alpha-quartz silicon dioxide (space group P3<sub>2</sub>21), Mg atom occupying a Si lattice site complexed with a Mg atom occupying a Si lattice site, charge-state-specific ground-state geometry | HSE (remark: the supercell may bias an open shell's anisotropy; depends on the cell's size; it may have changed its form; not checked against measurements) | change in formation energy at -2% biaxial strain in the (001) plane (charge -1, Fermi level at the valence band top) 306 meV